{"compound": "In₄GaAlAs₅P", "space_group": "Cm", "method": "PET-OMAD-S (machine-learned potential)", "formation energy [eV/atom]": -0.2}